DFT results

A Ni_{Si} center in CrB-type SiZr (sublattice concentration 1/12) was studied in HSE, where its density of states within about 0.4 eV of the Fermi level equals 0.348 states/eV per atom.
Within rev-vdW-DF2, MoNb6Sn (#200) is found to have a density of states within about 0.4 eV of the Fermi level of 0.750 states/eV per atom.
A Ni_{Ta} center in A15 SnTa3 (sublattice concentration 1/24) was studied in GGA-PBEsol, where its density of states within about 0.4 eV of the Fermi level equals 0.837 states/eV per atom.
AgGa7 (#225) was studied in optPBE-vdW (remark: doubtful), where its density of states within about 0.4 eV of the Fermi level equals 0.413 states/eV per atom.
A Vac_{Cu}⁰ center (next to 1 Cu and 2 Si) in Cu4Si2Y3 (#12) (27 atoms per supercell) was studied in GGA-PBEsol, where its density of states within about 0.4 eV of the Fermi level equals 0.521 states/eV per atom.
Within HSE, AgNiPt4Rh3 (#42) is found to have a density of states within about 0.4 eV of the Fermi level of 0.525 states/eV per atom, a spin polarisation near the Fermi level of -42.54 % and a largest spin moment on one atom of 1.401 μB.
A Ru_{Fe} center (8-fold site) in Al2Fe3Si (#164) (sublattice concentration 1/27) was studied in optB88-vdW, where its density of states within about 0.4 eV of the Fermi level equals 0.939 states/eV per atom, its spin polarisation near the Fermi level equals -20.97 %, its net spin moment of the cell equals 5.697 μB and its largest spin moment on one atom equals 0.326 μB.
Within optB88-vdW, double perovskite Ba2CdO6Re is found to have a density of states within about 0.4 eV of the Fermi level of 0.446 states/eV per atom, a spin polarisation near the Fermi level of 52.79 % and a largest spin moment on one atom of 0.731 μB.
A Re_{Nb} center in L12 NbRu3 (sublattice concentration 1/8) was studied in r2SCAN+rVV10, where its density of states within about 0.4 eV of the Fermi level equals 0.986 states/eV per atom.
An Au_{Pd} center (12-fold site) in Ge2Ni2Pd (#1) (sublattice concentration 1/6) was studied in GGA-PBEsol, where its density of states within about 0.4 eV of the Fermi level equals 0.432 states/eV per atom.
TiZrSeTe3 (P1) was studied in HSE06+D3(BJ), where its density of states within about 0.4 eV of the Fermi level equals 0.204 states/eV per atom.
A Li_{Sb} center in famatinite Cu3S4Sb (#121) (sublattice concentration 1/4) was studied in DFT-LDA, where its density of states within about 0.4 eV of the Fermi level equals 0.483 states/eV per atom.
Within PBEsol+D3(BJ)-ATM, BaCeI4 (C2/c) is found to have a density of states within about 0.4 eV of the Fermi level of 1.248 states/eV per atom, a spin polarisation near the Fermi level of 83.70 % and a largest spin moment on one atom of 1.215 μB.
Within GGA-PBEsol, a Vac_{Al}⁰ center (14-fold site) in Al8Fe4Nd (#139) (26 atoms per supercell) is found to have a density of states within about 0.4 eV of the Fermi level of 1.085 states/eV per atom, a spin polarisation near the Fermi level of 17.27 %, a net spin moment of the cell of 17.31 μB and a largest spin moment on one atom of 2.906 μB.
Within HSE, an As_{Si} center (next to 8 Mo and 2 P) in Mo10PSi5 (#97) (sublattice concentration 1/15) is found to have a density of states within about 0.4 eV of the Fermi level of 0.554 states/eV per atom.
ordered Mg0.75Zn0.25Ga (#2) was studied in HSE, where its density of states within about 0.4 eV of the Fermi level equals 0.301 states/eV per atom.